First-principles data

Q: What does HSE06 at r2SCAN's lattice give for the Al–Mg complex (Al_Zn–Mg_Zn) in zinc monoxide (ZnO) (charge +1, Cs symmetry)?
A: The mean distance from Al to 4 O neighbours (for the defect's Al) is 1.790 Å and the mean distance from Mg to 4 O neighbours (for the defect's Mg) is 1.966 Å.